tetragonal Ni2TlP2 [No. 139] / r²SCAN+rVV10 / net magnetic moment μ 0.00 μ_B/atom
hexagonal TiTaB4 [No. 191] / PBE / net magnetic moment μ 0.00 μ_B/atom
LaAuS2 [P21/c] / r2SCAN / net magnetic moment μ 0.00 μ_B/atom
tetragonal Nb3PdH3 [No. 123] / r2SCAN / net magnetic moment μ 0.00 μ_B/atom
orthorhombic K2GdF5 [No. 63] / r²SCAN+rVV10 / net magnetic moment μ 0.00 μ_B/atom
rhombohedral AgVCl6 [No. 148] / r²SCAN+rVV10 / net magnetic moment μ 0.00 μ_B/atom
tetragonal V2AsF3 [No. 139] / r²SCAN+U / net magnetic moment μ 0.00 μ_B/atom
hexagonal CrMoN2 [No. 194] / r2SCAN / net magnetic moment μ 0.00 μ_B/atom
MgAl3TiN5 [P3m1] / HSE06 / net magnetic moment μ 0.00 μ_B/atom
Y2NiSn6 [Cmmm] / r2SCAN / net magnetic moment μ 0.00 μ_B/atom
Ra2FeO3I [P4/nmm] / r²SCAN+U / net magnetic moment μ 0.00 μ_B/atom
SrNiO3 [Pm-3m] / r2SCAN / net magnetic moment μ 0.24 μ_B/atom